First-principles data

Task: estimate the r²SCAN result for the zinc tantalum tungsten nitride Zn$_{18}$TaW$_{17}$N$_{36}$ [P$\bar{6}$m2].
Answer: modulus of rigidity 122 GPa and elastic modulus (E) 321 GPa

Q: What does r2SCAN+rVV10 give for MgGe$_2$O$_5$ [P$\bar{1}$]?
A: The modulus of rigidity is 93 GPa and the elastic modulus (E) is 235 GPa.

Task: estimate the r²SCAN result for YMn7O12 [Im-3].
Answer: modulus of rigidity 80 GPa and elastic modulus (E) 212 GPa

Task: estimate the r²SCAN result for LiCu2SbS4 [I-42m].
Answer: modulus of rigidity 24 GPa and elastic modulus (E) 63 GPa

Task: estimate the r²SCAN result for Ca4Se3 [R-3m].
Answer: modulus of rigidity 25 GPa and elastic modulus (E) 61 GPa

Q: What does r2SCAN+rVV10 give for the magnesium cadmium zinc oxide Mg$_2$CdZnO$_4$ [I$\bar{4}$2m]?
A: The modulus of rigidity is 36 GPa and the elastic modulus (E) is 99 GPa.

Task: estimate the r²SCAN result for Co5B16 [Pmma].
Answer: modulus of rigidity 187 GPa and elastic modulus (E) 457 GPa

Task: estimate the r²SCAN result for Mg2AlO2(BO3) [Pbam] (no spin).
Answer: modulus of rigidity 96.8 GPa and elastic modulus (E) 245 GPa

Q: What does r²SCAN give for the lithium iron iodide Li$_2$FeI$_4$ [P$\bar{4}$2m]?
A: The modulus of rigidity is 5 GPa and the elastic modulus (E) is 14 GPa.

Task: estimate the r2SCAN+rVV10 result for the copper ruthenium oxide CuRuO$_4$ [Cmmm].
Answer: modulus of rigidity 88 GPa and elastic modulus (E) 232 GPa

Task: estimate the r2SCAN+U result for Y2MoO6 [P212121].
Answer: modulus of rigidity 51 GPa and elastic modulus (E) 137 GPa

Task: estimate the r²SCAN result for MgAl(HPO$_4$)(PO$_4$)·2H$_2$O [P2$_1$].
Answer: modulus of rigidity 33 GPa and elastic modulus (E) 79 GPa

Task: estimate the r²SCAN result for L12 TiAl3 [Pm-3m].
Answer: modulus of rigidity 79 GPa and elastic modulus (E) 192 GPa
When TiAl3 (D0_22, I4/mmm) is measured, the Young's modulus is 215.7 GPa. When TiAl3 (tI8, I4/mmm) is measured, the shear modulus is 93 GPa (polycrystal, average of single-crystal constants).

Task: estimate the r²SCAN result for Sc3CuAl3Si2 [P-62m].
Answer: modulus of rigidity 74 GPa and elastic modulus (E) 179 GPa

Task: estimate the r²SCAN result for the palladium arsenide PdAs$_2$ [Pnnm].
Answer: modulus of rigidity 52 GPa and elastic modulus (E) 136 GPa

Task: estimate the r2SCAN+rVV10 result for the cadmium zinc telluride CdZn$_3$Te$_4$ [P$\bar{4}$3m].
Answer: modulus of rigidity 21 GPa and elastic modulus (E) 55 GPa